Simulation summary

| Crystal | Symmetry | Method | Elastic tensor component C12 [GPa] | Elastic tensor component C44 [GPa] | Maximum site-projected spin moment [μ_B] | ν (Hill average) | Longitudinal wave speed cL in a polycrystal [km/s] | vt (polycrystal) [km/s] |
|---|---|---|---|---|---|---|---|---|
| MnRhCoAl | F-43m | PBEsol | 165.5 | 140.5 | 2.993 | 0.286 | 6.523 | 3.570 |
| ZrCo2Al | Fm-3m, no. 225 | r2SCAN | 113.0 | 99.38 | 0.799 | 0.268 | 6.410 | 3.610 |